formula & symmetry & case & theory & result \\
\hline
LiInSe2 & Pmc21 & no spin & r2SCAN meta-GGA & formation energy from the elements -1.05 eV atom⁻¹ \\
Cr2O5 & C2/c & - & r2SCAN meta-GGA & density 4.58 g/cc; atomization energy per atom 4.76 eV atom⁻¹; N(EF) 0.375 per eV per atom \\